First-principles data

At the HSE06 level, InGa6P7 [R3] shows a calculated smallest direct gap of 2.471 eV and a hole mass (harmonic mean over directions) of 0.223 m_e.
At the rVV10 level, C10H6Cl2N2S2 [P-1] (at 2 gigapascals) shows a calculated smallest direct gap of 2.117 eV.